- GeTiO4 in F-43m, -3% biaxial strain in the (001) plane: DFT (PBE) cell volume per atom 22.7 Å³/atom